{"compound": "Ca2IZn2", "space_group": "P6_3/mmc", "method": "r2SCAN+rVV10", "Ca 3d projected DOS at the Fermi level (states/eV per Ca atom)": 0.48, "Zn 3d projected DOS at the Fermi level (states/eV per Zn atom)": 0.006, "I 5p projected DOS at the Fermi level (states/eV per I atom)": 0.016}
{"compound": "AgBa2I2S2", "space_group": "I4/mmm", "method": "r2SCAN+rVV10", "Ag 4d projected DOS at the Fermi level (states/eV per Ag atom)": 0.14, "Ba 5d projected DOS at the Fermi level (states/eV per Ba atom)": 0.006, "S 3p projected DOS at the Fermi level (states/eV per S atom)": 0.24, "I 5p projected DOS at the Fermi level (states/eV per I atom)": 0.023}
{"compound": "NNb3Pt", "space_group": "Cmcm", "method": "DFT-r2SCAN", "Nb 4d projected DOS at the Fermi level (states/eV per Nb atom)": 0.91, "Pt 5d projected DOS at the Fermi level (states/eV per Pt atom)": 0.44, "N 2p projected DOS at the Fermi level (states/eV per N atom)": 0.065}
{"compound": "IrNPtSr2", "space_group": "P4/mmm", "method": "DFT-r2SCAN", "Sr 4d projected DOS at the Fermi level (states/eV per Sr atom)": 0.080, "Ir 5d projected DOS at the Fermi level (states/eV per Ir atom)": 0.40, "Pt 5d projected DOS at the Fermi level (states/eV per Pt atom)": 0.11, "N 2p projected DOS at the Fermi level (states/eV per N atom)": 0.21}
{"compound": "S6Sc5Y", "space_group": "C2/m", "method": "DFT-r2SCAN", "Y 4d projected DOS at the Fermi level (states/eV per Y atom)": 0.62, "Sc 3d projected DOS at the Fermi level (states/eV per Sc atom)": 0.89, "S 3p projected DOS at the Fermi level (states/eV per S atom)": 0.067}
{"compound": "La3RhSn", "space_group": "Amm2", "method": "DFT-r2SCAN", "La 5d projected DOS at the Fermi level (states/eV per La atom)": 0.60, "La 4f projected DOS at the Fermi level (states/eV per La atom)": 0.060, "Rh 4d projected DOS at the Fermi level (states/eV per Rh atom)": 0.15, "Sn 5s projected DOS at the Fermi level (states/eV per Sn atom)": 0.011, "Sn 5p projected DOS at the Fermi level (states/eV per Sn atom)": 0.18}
{"compound": "IrSi2Y2", "space_group": "C2/m", "method": "DFT-r2SCAN", "Y 4d projected DOS at the Fermi level (states/eV per Y atom)": 0.45, "Ir 5d projected DOS at the Fermi level (states/eV per Ir atom)": 0.42, "Si 3p projected DOS at the Fermi level (states/eV per Si atom)": 0.17}
{"compound": "CaSn", "space_group": "Cmcm", "method": "DFT-r2SCAN", "Ca 3d projected DOS at the Fermi level (states/eV per Ca atom)": 0.40, "Sn 5s projected DOS at the Fermi level (states/eV per Sn atom)": 0.028, "Sn 5p projected DOS at the Fermi level (states/eV per Sn atom)": 0.31}
{"compound": "DyZn2", "space_group": "Imma", "method": "DFT-r2SCAN", "Dy 5d projected DOS at the Fermi level (states/eV per Dy atom)": 1.05, "Zn 3d projected DOS at the Fermi level (states/eV per Zn atom)": 0.012}
{"compound": "Au3Cu3Ga2", "space_group": "R32", "method": "DFT-r2SCAN", "Cu 3d projected DOS at the Fermi level (states/eV per Cu atom)": 0.090, "Au 5d projected DOS at the Fermi level (states/eV per Au atom)": 0.079, "Ga 4s projected DOS at the Fermi level (states/eV per Ga atom)": 0.080, "Ga 4p projected DOS at the Fermi level (states/eV per Ga atom)": 0.40}
{"compound": "Cu9LaSr2", "space_group": "R-3m", "method": "DFT-r2SCAN", "Sr 4d projected DOS at the Fermi level (states/eV per Sr atom)": 0.88, "La 5d projected DOS at the Fermi level (states/eV per La atom)": 1.38, "La 4f projected DOS at the Fermi level (states/eV per La atom)": 0.089, "Cu 3d projected DOS at the Fermi level (states/eV per Cu atom)": 0.12}
{"compound": "Ni4P4Ta5", "space_group": "I4/m", "method": "DFT-r2SCAN", "Ta 5d projected DOS at the Fermi level (states/eV per Ta atom)": 0.47, "Ni 3d projected DOS at the Fermi level (states/eV per Ni atom)": 0.39, "P 3p projected DOS at the Fermi level (states/eV per P atom)": 0.087}
{"compound": "Ag4Pd3", "space_group": "C2/m", "method": "DFT-r2SCAN", "Pd 4d projected DOS at the Fermi level (states/eV per Pd atom)": 0.61, "Ag 4d projected DOS at the Fermi level (states/eV per Ag atom)": 0.051}
{"compound": "CeRhPb", "space_group": "P-62m", "method": "DFT-r2SCAN", "Ce 5d projected DOS at the Fermi level (states/eV per Ce atom)": 0.48, "Ce 4f projected DOS at the Fermi level (states/eV per Ce atom)": 3.42, "Rh 4d projected DOS at the Fermi level (states/eV per Rh atom)": 0.36, "Pb 6s projected DOS at the Fermi level (states/eV per Pb atom)": 0.017, "Pb 6p projected DOS at the Fermi level (states/eV per Pb atom)": 0.51}
{"compound": "BCoNi", "space_group": "Fdd2", "method": "DFT-r2SCAN", "Co 3d projected DOS at the Fermi level (states/eV per Co atom)": 0.81, "Ni 3d projected DOS at the Fermi level (states/eV per Ni atom)": 0.75, "B 2p projected DOS at the Fermi level (states/eV per B atom)": 0.10}
{"compound": "GaHo6Ni2", "space_group": "Immm", "method": "DFT-r2SCAN", "Ho 5d projected DOS at the Fermi level (states/eV per Ho atom)": 0.84, "Ni 3d projected DOS at the Fermi level (states/eV per Ni atom)": 0.36, "Ga 4s projected DOS at the Fermi level (states/eV per Ga atom)": 0.036, "Ga 4p projected DOS at the Fermi level (states/eV per Ga atom)": 0.30}
{"compound": "AsSc5Si2", "space_group": "I4/mcm", "method": "DFT-r2SCAN", "Sc 3d projected DOS at the Fermi level (states/eV per Sc atom)": 1.03, "Si 3p projected DOS at the Fermi level (states/eV per Si atom)": 0.17, "As 4s projected DOS at the Fermi level (states/eV per As atom)": 0.009, "As 4p projected DOS at the Fermi level (states/eV per As atom)": 0.048}
{"compound": "MnRh2Pt", "space_group": "P4/mmm", "method": "DFT-r2SCAN", "Mn 3d projected DOS at the Fermi level (states/eV per Mn atom)": 0.30, "Rh 4d projected DOS at the Fermi level (states/eV per Rh atom)": 0.85, "Pt 5d projected DOS at the Fermi level (states/eV per Pt atom)": 0.43}
{"compound": "Au6MgPd2", "space_group": "P4_2/mnm", "method": "DFT-r2SCAN", "Pd 4d projected DOS at the Fermi level (states/eV per Pd atom)": 0.24, "Au 5d projected DOS at the Fermi level (states/eV per Au atom)": 0.075}
{"compound": "Ba2Ga3Sr2", "space_group": "C2/m", "method": "DFT-r2SCAN", "Ba 5d projected DOS at the Fermi level (states/eV per Ba atom)": 0.55, "Sr 4d projected DOS at the Fermi level (states/eV per Sr atom)": 0.58, "Ga 4s projected DOS at the Fermi level (states/eV per Ga atom)": 0.033, "Ga 4p projected DOS at the Fermi level (states/eV per Ga atom)": 0.67}
{"compound": "Pd2PtZn5", "space_group": "I4/mmm", "method": "DFT-r2SCAN", "Pd 4d projected DOS at the Fermi level (states/eV per Pd atom)": 0.20, "Pt 5d projected DOS at the Fermi level (states/eV per Pt atom)": 0.20, "Zn 3d projected DOS at the Fermi level (states/eV per Zn atom)": 0.007}
{"compound": "BaPtRh", "space_group": "Imma", "method": "DFT-r2SCAN", "Ba 5d projected DOS at the Fermi level (states/eV per Ba atom)": 0.12, "Rh 4d projected DOS at the Fermi level (states/eV per Rh atom)": 0.87, "Pt 5d projected DOS at the Fermi level (states/eV per Pt atom)": 0.35}
{"compound": "SrPdPtIn2", "space_group": "P4/nmm", "method": "DFT-r2SCAN", "Sr 4d projected DOS at the Fermi level (states/eV per Sr atom)": 0.40, "Pd 4d projected DOS at the Fermi level (states/eV per Pd atom)": 0.24, "Pt 5d projected DOS at the Fermi level (states/eV per Pt atom)": 0.25, "In 5s projected DOS at the Fermi level (states/eV per In atom)": 0.083, "In 5p projected DOS at the Fermi level (states/eV per In atom)": 0.54}
{"compound": "Fe13Co3", "space_group": "Amm2", "method": "DFT-r2SCAN", "Fe 3d projected DOS at the Fermi level (states/eV per Fe atom)": 0.43, "Co 3d projected DOS at the Fermi level (states/eV per Co atom)": 0.21}
{"compound": "Cu3AgIn", "space_group": "C2/m", "method": "DFT-r2SCAN", "Cu 3d projected DOS at the Fermi level (states/eV per Cu atom)": 0.080, "Ag 4d projected DOS at the Fermi level (states/eV per Ag atom)": 0.049, "In 5s projected DOS at the Fermi level (states/eV per In atom)": 0.075, "In 5p projected DOS at the Fermi level (states/eV per In atom)": 0.43}
{"compound": "SbScZr", "space_group": "I4/mmm", "method": "DFT-r2SCAN", "Sc 3d projected DOS at the Fermi level (states/eV per Sc atom)": 1.44, "Zr 4d projected DOS at the Fermi level (states/eV per Zr atom)": 1.21, "Sb 5s projected DOS at the Fermi level (states/eV per Sb atom)": 0.013, "Sb 5p projected DOS at the Fermi level (states/eV per Sb atom)": 0.10}
{"compound": "BaF8K2Y", "space_group": "I-4m2", "method": "DFT-r2SCAN", "Ba 5d projected DOS at the Fermi level (states/eV per Ba atom)": 0.022, "Y 4d projected DOS at the Fermi level (states/eV per Y atom)": 0.003, "F 2p projected DOS at the Fermi level (states/eV per F atom)": 0.98}
{"compound": "AgPd4Te", "space_group": "P2_1/m", "method": "DFT-r2SCAN", "Pd 4d projected DOS at the Fermi level (states/eV per Pd atom)": 0.40, "Ag 4d projected DOS at the Fermi level (states/eV per Ag atom)": 0.069, "Te 5s projected DOS at the Fermi level (states/eV per Te atom)": 0.050, "Te 5p projected DOS at the Fermi level (states/eV per Te atom)": 0.57}
{"compound": "CrMo6W5", "space_group": "Immm", "method": "DFT-r2SCAN", "W 5d projected DOS at the Fermi level (states/eV per W atom)": 0.34, "Mo 4d projected DOS at the Fermi level (states/eV per Mo atom)": 0.52, "Cr 3d projected DOS at the Fermi level (states/eV per Cr atom)": 0.66}
{"compound": "Y4CuTeSe2", "space_group": "P2/m", "method": "r2SCAN+rVV10", "Y 4d projected DOS at the Fermi level (states/eV per Y atom)": 0.88, "Cu 3d projected DOS at the Fermi level (states/eV per Cu atom)": 0.075, "Te 5s projected DOS at the Fermi level (states/eV per Te atom)": 0.004, "Te 5p projected DOS at the Fermi level (states/eV per Te atom)": 0.093, "Se 4p projected DOS at the Fermi level (states/eV per Se atom)": 0.099}
{"compound": "Co4In5Pd", "space_group": "P4/mmm", "method": "DFT-r2SCAN", "Pd 4d projected DOS at the Fermi level (states/eV per Pd atom)": 0.19, "Co 3d projected DOS at the Fermi level (states/eV per Co atom)": 0.74, "In 5s projected DOS at the Fermi level (states/eV per In atom)": 0.026, "In 5p projected DOS at the Fermi level (states/eV per In atom)": 0.16}
{"compound": "Hf3Si4Zr2", "space_group": "P2_1/c", "method": "DFT-r2SCAN", "Hf 5d projected DOS at the Fermi level (states/eV per Hf atom)": 0.70, "Zr 4d projected DOS at the Fermi level (states/eV per Zr atom)": 0.76, "Si 3p projected DOS at the Fermi level (states/eV per Si atom)": 0.10}